According to rev-vdW-DF2, Pd₄Te₃SeBr₈ [No. 8] (remark: doubtful) has an electron effective mass of 0.60 m_0.
At the OFR2 level, IrCu₃Al₃ [No. 160] shows a theoretical bandgap energy of 0.00 eV.
According to HSE, CaRh₃Ge₂ [No. 191] (-1% uniaxial strain parallel to [0001]) has an atomic volume of 17.0 A^3/atom.
At the rev-vdW-DF2 level, Ta5S8 [C2/m] (at 4.5 GPa) shows an average DOS within approximately ±0.4 eV of the Fermi level of 0.343 states/eV per atom.
According to r²SCAN, ordered Cd₀.₂₅Zn₀.₇₅O [No. 115] has a reciprocal of the direction-averaged inverse hole effective mass of 0.377 m_0.
According to PBEsol+SOC, ThSi2-type BaGe₂ [No. 141] has an average DOS within approximately ±0.2 eV of the Fermi level of 0.378 states/eV per atom.
According to DFT-LDA, VMn₂Ge [No. 123] (ε_biax = +1.2% in the (100) plane) has an average DOS within approximately ±0.2 eV of the Fermi level of 0.863 states/eV per atom, a mean Fermi speed of 2.247 10⁵ m/s, a spin polarization near the Fermi level of -54.35 % and a highest spin moment of any atom of 0.566 Bohr magnetons.
At the PET-MAD-S 1.6 (machine-learned potential) level, MgPd₅Zn₂ [No. 139] shows an atomic volume of 14.6 A^3/atom.
At the HSE level, NaIn₄I₅ [No. 166] shows a density of 4.446 g cm⁻³, an average nearest-neighbour interatomic distance of 3.447 Å, a lattice parameter along the a axis of 4.875 Å and an average Na-site bond length (6 nearest neighbors) of 3.319 Å.
At the r²SCAN level, Zr₂Nb₂Ge₃ [No. 12] shows a lattice parameter along the a axis of 10.66 Å, a length of lattice vector b of 3.679 Å, a c-axis lattice parameter of 7.158 Å, a density of 7.525 g cm⁻³, an average nearest-neighbour interatomic distance of 2.695 Å and a conventional-cell β of 112.8 deg.
At the PET-OMAD-S (machine-learned potential) level, Na₅AgAs₂S₈ [No. 6] (+0.75% uniaxial strain parallel to [010]) shows an atomic volume of 25.5 A^3/atom.
At the GGA-PBEsol level, Sc₂Cu₂Al [No. 71] shows an average DOS within approximately ±0.2 eV of the Fermi level of 0.866 states/eV per atom, a shear modulus (VRH average) of 31.80 GPa, an isotropic Young's modulus in the Voigt–Reuss–Hill (VRH) scheme of 86.14 GPa, a ν_H of 0.354, a longitudinal acoustic velocity (polycrystalline average) of 5.396 km/s and a polycrystalline transverse sound velocity of 2.564 km/s.
According to r²SCAN, NbNi2Si [Fm-3m] has an average DOS within approximately ±0.2 eV of the Fermi level of 0.469 states/eV per atom and a mean Fermi speed of 4.811 10⁵ m/s.
At the r²SCAN level, Ni9AlSn2 [I4/mmm] (I4/mmm order with 67% unlike pairs) shows a formation energy from the elements of -0.22 eV atom⁻¹.
At the SevenNet-l3i5 (machine-learned potential) level, Gd₃Pt₂AuIn₃ [No. 189] (at the lattice parameters of La₃Pt₂AuIn₃) shows a c44 of 19.56 GPa, a ν_H of 0.380, a longitudinal acoustic velocity (polycrystalline average) of 2.748 km/s, a polycrystalline transverse sound velocity of 1.210 km/s and a Debye temperature from elastic constants of 139.4 K.
According to GGA-PBEsol, Sr2IrPt3Al4 [P-4m2] has a formation energy from the elements of -0.90 eV atom⁻¹.
At the DFT-LDA level, In₂GaAlP₄ [No. 160] shows a theoretical bandgap energy of 0.81 eV. Experiment gives Al0.25Ga0.25In0.5P (alloy, F-43m) a band gap of 2.25 eV (disordered alloy, at direct-indirect crossover composition).
At the r²SCAN level, YSO [No. 8] shows a formation energy from the elements of -2.54 eV atom⁻¹.
According to PBEsol+SOC, UAuCu4 [F-43m] (remark: not the ground state; doubtful) has an average DOS within approximately ±0.2 eV of the Fermi level of 1.607 states/eV per atom.
At the GGA-PBEsol level, FeIr₈ [No. 139] (ε_biax = +3% in the (001) plane, all other strains zero) shows a net magnetic moment μ of 0.19 μB/atom.
At the mTASK level, TaRh₄Al₅ [No. 123] shows an average DOS within approximately ±0.2 eV of the Fermi level of 0.250 states/eV per atom.
At the r²SCAN level, Cu₃Bi [No. 139] shows a density of 10.58 g cm⁻³, an average nearest-neighbour interatomic distance of 2.809 Å, a lattice parameter along the a axis of 3.976 Å, a c-axis lattice parameter of 7.935 Å and an average Cu-site bond length (12 nearest neighbors) of 2.810 Å.
At the r²SCAN level, Hf₃TiCr₂Si₄ [No. 38] (+1% uniaxial strain parallel to [100]) shows an atomic volume of 15.5 A^3/atom.
At the r²SCAN+SOC level, La₈P₂Te₄SeS [No. 12] shows an average DOS within approximately ±0.4 eV of the Fermi level of 0.446 states/eV per atom.
At the GGA-PBEsol level, TiCo5 [F-43m] (on the lattice of HfCo5) (remark: doubtful) shows a net magnetic moment μ of 1.10 μB/atom.
According to PBEsol0, Ba₂TiSnO₆ [No. 123] (under +5.4% shear between [001] and [110]) has a theoretical bandgap energy of 4.85 eV.
According to SevenNet-0 (machine-learned potential), LaPt2Ga [P63/mmc] (remark: without LO-TO splitting) has a maximum zone-center phonon frequency (no LO-TO splitting) of 167 cm⁻¹.
At the r²SCAN+rVV10 level, ZrMo₂SnSe₈ [No. 10] (under an applied pressure of 2 GPa) shows a lattice parameter along the a axis of 6.216 Å, a length of lattice vector b of 3.572 Å, a c-axis lattice parameter of 11.98 Å, a density of 6.454 g cm⁻³, an average nearest-neighbour interatomic distance of 2.612 Å and a minimum first-shell distance around Mo of 2.575 Å.
At the HSE level, Zn₂Hg₂Se₃S [No. 6] shows a theoretical bandgap energy of 1.04 eV.
At the LAK level, ordered Hf₀.₇₅Zr₀.₂₅O₂ [No. 47] (remark: doubtful: it includes the strain energy of another functional's geometry) shows a formation energy from the elements of -3.82 eV atom⁻¹.
According to vdW-DF-cx, WMo3VC5 [Amm2] has a theoretical bandgap energy of 0.00 eV.
At the r²SCAN level, ordered InP₀.₄Sb₀.₆ [No. 44] shows a formation energy from the elements of -0.26 eV atom⁻¹.